At the r2SCAN with semicore states level, an In atom (bonded to 5 O at 2.03 to 2.25 Å) in non-crystalline In-Zn oxide of metal composition In:Zn = 5:1 (non-defective cell, melt-quench realization 3) (remark: such values missed their lab check, which had only other elements; a learned potential made the glass) shows a ¹¹⁵In quadrupolar coupling constant C_Q of 303 MHz.

According to HSE06 on r2SCAN+rVV10 geometries, a free-standing (101) slab of polar orthorhombic (Pca21) Hf0.5Zr0.5O2 with 8 cation layers (spontaneous polarization along c, Hf and Zr on alternating atomic planes, substitutional NH on O sites at 1 per 37 Å² of each surface) (remark: not checked against measurements; includes the effect of the field from its faces' net charge; the bare film is only metastable; it may have no barrier to the lower form; only metastable) has a ΔE per O → NH substitution vs. the bare slab (NH3 in, H2O out, negative if favorable) of 0.915 eV.

At the r2SCAN meta-GGA level, diffusion of interstitial Ar in argutite (germanium oxide) (path: the lowest for long-range travel along one line, charge 0) (remark: not checked against measurements) shows a diffusion barrier at -1.5% volume change under isotropic (hydrostatic) strain of 0.294 eV, a diffusion barrier at +1.5% volume change under isotropic (hydrostatic) strain of 0.213 eV, a migration barrier E_m (ε_biaxial = -2%, (001) plane) of 0.446 eV, a migration barrier E_m (ε_biaxial = +2%, (001) plane) of 0.212 eV, an E_m under [100] uniaxial stress at -1% strain (most favourable orientation) of 0.215 eV and an E_m under [100] uniaxial stress at +1% strain (most favourable orientation) of 0.192 eV.

According to LAK on r2SCAN geometries, Ti-substituted In2O3 (Ia-3, 1.56% of In atoms replaced, dopant density 4.8×10²⁰ cm⁻³) (dopants: neutral and periodic, site neighbors: 6 O, lattice: undoped r2SCAN, site symmetry: 2, SOC: off) (remark: not checked against measurements; another form is close in energy, and other methods may prefer it) has an Ω_cell × rms electron–dopant matrix element M_kk′ for k and k′ 0.54 Å⁻¹ apart at 0.99 eV from the band edge of 80 eV Å³.

According to G0W0@ωB97X-D3(BJ)//ωB97X-D3(BJ), gaseous HfCl4(NMe3) (name: tetrachloro(trimethylamine)hafnium) (remark: not checked against measurements) has a binding energy of occupied level 13, counted from the highest, with levels of like energy grouped of 17.6 eV, a binding energy of occupied level 14, counted from the highest, with levels of like energy grouped of 21.0 eV, a binding energy of occupied level 15, counted from the highest, with levels of like energy grouped of 23.8 eV, a binding energy of occupied level 16, counted from the highest, with levels of like energy grouped of 24.0 eV, a binding energy of occupied level 17, counted from the highest, with levels of like energy grouped of 24.4 eV and a binding energy of occupied level 18, counted from the highest, with levels of like energy grouped of 29.9 eV.

At the DFT (PBEsol) level, the band of the Ge-Si stretch of SiH2 bonded to C and Ge (one mode per cell) at the reacting site after the step SiH3CH3(g) → SiH2CH3* + H* (at two bonded surface atoms (bare Ge and bare Ge)) on (110)-oriented silicon with hydrogen surface termination outside the reaction site (1.3 nm² per periodic cell) (remark: the product may have lower forms; less sure, as it couples to atoms that were held) shows an ω_harm of 329 cm⁻¹.

At the r2SCAN with semicore states level, an In atom (bonded to 6 O at 2.01 to 2.56 Å) in amorphous oxide with a metal composition of In:Ga:Zn = 10:1:1 (non-defective cell, melt-quench realization 7) (remark: such values missed their lab check, which had only other elements; a learned potential made the glass) shows a ¹¹⁵In quadrupolar coupling constant C_Q of -355 MHz.

According to r2SCAN-D4//ωB97X-D3(BJ), the reactant complex of the gas-phase abstraction Hf(N(CH3)2)3Cp + H → Hf(CH3NCH2)(N(CH3)2)2Cp + H2 (doublet) (remark: not checked against measurements) has a ΔH_298 with respect to the isolated reactants of -55.6 kJ mol⁻¹.

At the ωB97M-V/SMD//B3LYP-D4 level, NH3-assisted hydrolysis of the Si–Ge bond in the SiGe cluster model SiH(OH)2-GeH3 in aqueous solution (microsolvated by 3 extra waters, 1 mol/L etchant, associative route) (remark: this method missed its lab check; ωB97M-V's barriers for Ge and SiGe are far above those from measured etch rates) shows a Gibbs free energy of activation ΔG‡ at 25 °C for the greatest climb from the reactants or any previously reached minimum of 52.9 kJ mol⁻¹, a log10 of the pseudo-first-order Eyring rate constant per bond in s⁻¹ at 25 °C and 1 mol/L etchant of 3.5 and a dilute-limit log k at 25 °C (k = second-order Eyring rate constant per bond in M⁻¹ s⁻¹) of 3.5.

At the r2SCAN-D4//ωB97X-D3(BJ) level, the gas-phase ion-pair formation e⁻ + CoCp(CO)(OH2) → Co(CO)(OH2)⁺ + Cp⁻ + e⁻ (remark: not checked against measurements; a ground state's spin is unsure) shows a thermochemical onset at 0 K of 7.68 eV.

At the HSE06 on r2SCAN geometries level, a Ga atom (bonded to 4 O; 3.99 Å from the defect) at an O vacancy (charge +2; the missing O was bonded to 3 Ga; nearest metals Ga at 1.9 Å, Ga at 2.2 Å, Ga at 2.3 Å, Ga at 3.0 Å and Ga at 3.5 Å) in non-crystalline Ga-Zn oxide of metal composition Ga:Zn = 5:1 (remark: such values missed their lab check; a learned potential made the glass) shows a ⁷¹Ga quadrupolar coupling constant C_Q of -16.4 MHz.

At the r2SCAN+rVV10 level, Ru(EtCp)2 adsorbed on bare β-Ga2O3(010) (molecular adsorbate, areal density 0.73 nm⁻²) (remark: the surface is metastable, as it has a lower form) shows a net atoms-in-molecules (Bader) charge on the adsorbate of 0.19 e and a ΔE_vac on adsorption of -1.36 eV.

At the TASK on r2SCAN geometries level, chlorine-doped ZnSe (F-43m) with a dopant concentration of 6.9×10²⁰ atoms/cm³ (3.12% of the selenium replaced) (regularly spaced neutral dopants, constrained to the pristine r2SCAN cell, no SO coupling) (remark: not checked against measurements) shows a number of free electrons donated by each dopant atom of 1.

According to LDA on r2SCAN+rVV10 geometries, La_Al at the 180° (10-10) domain wall in wurtzite AlN (IDB* (zigzag) domain wall, total defect charge q = 0, one per 185 Å² of wall area) (remark: not checked against measurements) has a magnitude of the energy change of the defect from one domain to the other of 0.000 eV.

At the transition-state theory with Eckart tunneling on r2SCAN-D4//ωB97X-D3(BJ) level, the gas-phase ligand exchange Cu(P(CH3)3)(acac) + Zn(C2H5)2 → Cu(P(CH3)3)(C2H5) + Zn(C2H5)(acac) (acac: acetylacetonate) (remark: not checked against measurements; a lower saddle may exist; overstated, as the saddle lies below the reactants; another path may be far faster) shows a log10 of the bimolecular rate constant in cm³/(molecule·s) at 100 °C (high-pressure limit) of -14.1, a log10 of the bimolecular rate constant in cm³/(molecule·s) at 200 °C (high-pressure limit) of -14.7, a log10 of the bimolecular rate constant in cm³/(molecule·s) at 300 °C (high-pressure limit) of -15.1 and a log10 of the bimolecular rate constant in cm³/(molecule·s) at 400 °C (high-pressure limit) of -15.4.

At the r2SCAN meta-GGA level, a V_N–H complex near the Al2SiO5/GaN(0001) interface (distance from interface 1 1.5 Å, within GaN, (0001) Ga-face in contact with Al2SiO5) (remark: one site in one model; the defect moves or rebonds away from this site; includes a wider rearrangement of the stack; the passivant doesn't stay bonded at the defect; its depth differs with its charge; not checked against measurements) shows a binding energy of H relative to a free H atom (positive if bound), charge state +3 before and after binding of 0.85 eV, a binding energy of H relative to a free H atom (positive if bound), charge state +2 before and after binding of 2.50 eV, an energy released on binding a free H atom when E_F lies at the top of the GaN valence band of 2.87 eV and a BE w.r.t. free H atom (positive = bound, midgap E_F in GaN) of 1.69 eV.

According to harmonic transition-state theory on RPBE//rev-vdW-DF2, the reaction Al(N(CH3)2)3* → Al(N(CH3)2)2* + N(CH3)2* on Al-terminated θ-CuAl2(001) precovered with 3.8 N(CH3)2 per nm² (1.83 nm² cell) (remark: the surface itself rearranges; the layer rearranges into a higher form than its reference, and a lower one may exist; may be too fast, as any rise to the separated fragments isn't counted) has a log10 of the reactive uptake coefficient at 300 °C, excluding site blocking by the layer of -38.9.

At the rev-vdW-DF2 level, atomic F adsorbed on Si-terminated Mo3Si(110) precovered with 8.9 F per nm² (slab cell with a surface area of 1.35 nm²) (remark: the surface itself rearranges) shows a shortest F-Mo distance (adsorbate F, surface Mo) of 1.89 Å.

According to RPBE on rescaled r2SCAN geometries, a free-standing 1.16 nm thick (010) film of Cu3Al (Pmmn) ([100] transport at 300 K, Al/Cu-terminated on both sides, 9 atomic layers, axes chosen so that a is shorter than b) (remark: not checked against measurements) has a ballistic Landauer conductance per unit width at μ − E_F = -0.2 eV of 14.6 G₀/nm, a ballistic Landauer conductance per unit width at μ − E_F = -0.1 eV of 14.2 G₀/nm, a ballistic Landauer conductance per unit width at μ − E_F = +0.1 eV of 13.3 G₀/nm and a ballistic Landauer conductance per unit width at μ − E_F = +0.2 eV of 13.2 G₀/nm.

At the r2SCAN+rVV10//rev-vdW-DF2 level, the reaction BH* → B* + H* on Ir(100) (remark: the same calculation in rev-vdW-DF2 missed its lab check; the saddle is mainly another motion than the bond's breaking) shows an activation energy (E_a) relative to the adsorbed reactant state of 0.22 eV.

According to r2SCAN+rVV10, NH2/m-ZrO2(-111), hydroxylated (terminal OH: 2.3 nm⁻², bridging OH: 2.3 nm⁻², H2O: 2.3 nm⁻²) (molecular adsorbate, areal density 0.75 nm⁻²) has a shortest adsorbate–surface N–Zr distance of 2.34 Å and a largest N-H bond length change upon adsorption of -0.006 Å.

At the r2SCAN meta-GGA level, the (110) face of calcia (Fm-3m) (15.2 Å slab cut with a step profile, in-plane cell lengths 4.79 and 6.78 Å, O lying 0.01 Å inward of the outermost atom) shows a net Bader charge of -1.54 e and a closest O-Ca contact of 2.241 Å.

According to HSE06 on r2SCAN geometries, an In atom (bonded to 6 O; 3.72 Å from the defect) at interstitial H (charge -1; as a hydroxyl; nearest metals Ga at 2.5 Å, Ga at 2.6 Å, In at 2.9 Å, In at 3.1 Å and Ga at 3.3 Å) in amorphous In-Ga oxide (In:Ga = 1:2) (remark: such values missed their lab check, which had only other elements; a learned potential made the glass; it may ionize in a larger cell; metals trap two of the electrons, and in HSE06 such forms are almost never as stable as charge +1) has a ¹¹⁵In quadrupolar coupling constant C_Q of 144 MHz.

At the r2SCAN meta-GGA level, an O atom (bonded to 3 Ga; 3.74 Å from the defect) at interstitial H (charge -1; as a hydroxyl; nearest metals Ga at 2.6 Å, Ga at 2.6 Å, Ga at 2.8 Å, Ga at 3.4 Å and Zn at 3.4 Å) in amorphous oxide with a metal composition of In:Ga:Zn = 2:3:1 (remark: such values missed their lab check; a learned potential made the glass; it may ionize in a larger cell; metals trap two of the electrons, and in HSE06 such forms are almost never as stable as charge +1) shows a ¹⁷O NMR quadrupolar coupling parameter C_Q of 5.73 MHz and a η (EFG) of 0.30.